First-principles data

## T-phase (P42/nmc) HfO$_{2}$ (101) film with 6 layers of metal ions and vacuum on both sides, indexed on a 3.6 × 3.6 × 5.2 Å cell, bare, doped with 1 Al for Hf and 1 F for O per 45 Å² cell, dopants in the second cation layer
r2SCAN+rVV10 results
remark: not checked against measurements; the doped film is only metastable
shortest distance from Al to F: 1.88 Å
mean change in the bond vectors far from the dopants: 0.08 Å